First-principles data

Cleavage through a sheet of Be on Al sites in the (10-10) plane of hexagonal AlN (aluminum nitride) (P63mc) (wurtzite, 1.62 Be atoms/nm² (1 per 4 primitive surface cells), charge-neutral supercell, cleaved across an interlayer spacing of 1.79 Å, both faces terminated by Al and N, Be at the relaxed surface after cleavage) was studied in r²SCAN, where its Bader charge of Be equals 1.70 e, its shortest Be-N distance equals 1.68 Å, its height of Be above the outermost host atom equals -0.41 Å and its magnetic moment of Be equals 0.00 μB.

Within ωB97M-V//PBE0-D3(BJ), the gas-phase reaction WO(NH2)4 → WO(NH2)3 + NH2 (remark: not checked against measurements) is found to have a bond dissociation enthalpy at 298 K of 279.4 kJ/mol, a Gibbs energy of reaction at 298 K and 1 bar of 225 kJ/mol, a Gibbs energy of reaction at 500 K and 1 bar of 188 kJ/mol and a Gibbs energy of reaction at 700 K and 1 bar of 151 kJ/mol.

Within r²SCAN, wurtzite Al0.75Sc0.25N containing 8.33 at.% boron relative to total cations (film orientation (0001), -1% biaxial strain, single quasi-random Al32Sc12B4N48 supercell, mono-domain) (remark: not checked against measurements) is found to have a piezoelectric constant e33 of 1.88 C/m², a piezoelectric constant e31 of -0.61 C/m², a piezoelectric constant e15 of -0.33 C/m² and a piezoelectric constant e31,f of a clamped film of -1.46 C/m².

Within r²SCAN, an O atom (bonded to 1 In, 2 Ga and 1 Zn at 1.91 to 2.34 Å) in amorphous InGaZnO4 quenched at 270 K/ps (defect-free, melt-quenched sample 4) (remark: such values missed their lab check; a learned potential made the glass) is found to have a quadrupole coupling C_Q of ¹⁷O of 2.33 MHz and a field-gradient asymmetry η of 0.79.

Within PBEsol + harmonic transition-state theory on rescaled r2SCAN geometries and vibrations, H_i migration in hexagonal TaB2 (tantalum diboride) (P6/mmm) (over-barrier hopping only, fastest axis, (001) in-plane, in H2 at 1 bar, treated as a dilute solid solution with no compound precipitating) (remark: not checked against measurements; the real crystal is probably full of vacancies, unlike this ideal one) is found to have a log10 of the permeability in atoms/(m s) (100 °C) of -20.2, a log10 of the permeability in atoms/(m s) (400 °C) of -2.8 and a log10 of the permeability in atoms/(m s) (800 °C) of 5.3.

The reaction Hf(MeCp)2Me(OMe) → C14H19HfO* + H* (by C-H scission; Hf(MeCp)2Me(OMe) = methoxo(methyl)bis(methylcyclopentadienyl)hafnium) at a full inhibitor layer of bis(dimethylamino)dimethylsilane (bound by SiMe2(NMe2)2 → SiC6H17N2* + ½ H2; 1.9 per nm²) on bare (0001) face of ruthenium (1.57 nm² supercell, gas pressure 10 Pa) was studied in transition-state theory on rev-vdW-DF2//r2SCAN+rVV10 (remark: not checked against measurements; assumes that the H is carried off; the inhibitors move aside, over an unknown barrier; with estimated vibrations), where its log10 of the net rate per site in s⁻¹, ignoring competing reactions (150 °C) equals -15.6, its log10 of the net rate per site in s⁻¹, ignoring competing reactions (250 °C) equals -13.5 and its log10 of the net rate per site in s⁻¹, ignoring competing reactions (350 °C) equals -12.0.

Within r²SCAN, a N-for-O substitution (N_O) in LiNbO3-type lithium tantalate is found to have a unpaired electrons (charge +5) of 0.0, a unpaired electrons (charge +4) of 1, a unpaired electrons (charge +2) of 1, a unpaired electrons (charge -1) of 0.0, a local moment on the N atom (charge +4, in its PAW sphere) of 0.46 μB and a local moment on the N atom (charge +2, in its PAW sphere) of 0.46 μB.

F on O's site next to Mg on Hf's site in monoclinic HfO2 (P21/c) (in its lowest form at each charge) was studied in HSE (remark: not checked against measurements), where its change in formation energy at a hydrostatic volume change of -1.5% (charge -1, Fermi level at the valence band top) equals 18 meV, its change in formation energy at a hydrostatic volume change of +1.5% (charge -1, Fermi level at the valence band top) equals -4 meV, its change in formation energy at -2% biaxial strain in the (001) plane (charge -1, Fermi level at the valence band top) equals 14 meV, its change in formation energy at +2% biaxial strain in the (001) plane (charge -1, Fermi level at the valence band top) equals -32 meV, its change in formation energy at -1% strain under uniaxial stress along [100] (charge -1, Fermi level at the valence band top) equals 46 meV and its change in formation energy at +1% strain under uniaxial stress along [100] (charge -1, Fermi level at the valence band top) equals -47 meV.

Within BEEF-vdW on rescaled rev-vdW-DF2 geometries, substitutional Pt at the Rh site 0.2 Å below the Al/Rh-terminated RhAl(110) surface (remark: the same calculation in rev-vdW-DF2 missed its lab check on pure metals) is found to have a substitution energy (Pt taken from solid Pt, Rh returned to solid Rh) of -0.37 eV and a segregation energy (from the like site 4.3 Å deep, negative if this site is favored) of -0.73 eV.

Within r2SCAN+rVV10, a single Rh adatom on a pseudomorphic Cu overlayer two atomic layers thick on Rh(111) (remark: this method missed its lab check on metal adatoms; the program warned about an electronic state; the slab's magnetism may be an artefact; the added element's arrangement is assumed) is found to have an adsorption energy from the free atom (negative if bound) of -3.749 eV.

the CO⁺ + MnI(CO)3 + 2e⁻ fragmentation channel of gas-phase MnI(CO)4 under electron impact was studied in PBE0-D3(BJ)//ωB97X-D3(BJ) (remark: not checked against measurements; a ground state's spin is unsure), where its thermochemical threshold energy at 0 K equals 15.27 eV.

The reaction OctPO3H2 → C8H18O3P* + H* (by O-H scission, opening one of the surface's Si-O bonds; OctPO3H2 = octylphosphonic acid) on methylated amorphous SiO2 with 2.8 × 10¹⁴ Si-CH3/cm² and 1.4 × 10¹⁴ OH/cm² (SiOCH model) (2.90 nm² supercell, gas pressure 10 Pa) was studied in transition-state theory on HSE06-D3(BJ)//r2SCAN+rVV10 (remark: r2SCAN+rVV10 missed its lab check on sticking probabilities; one patch of a glass that a learned potential made; the product can fall back, so it assumes a further step that takes 1 s; the slab may have a lower form; with estimated vibrations), where its log10 of the net rate per site in s⁻¹, ignoring competing reactions (150 °C) equals -16.3, its log10 of the net rate per site in s⁻¹, ignoring competing reactions (250 °C) equals -15.4, its log10 of the net rate per site in s⁻¹, ignoring competing reactions (350 °C) equals -15.9 and its log10 of the net rate per site in s⁻¹, ignoring competing reactions (450 °C) equals -16.2.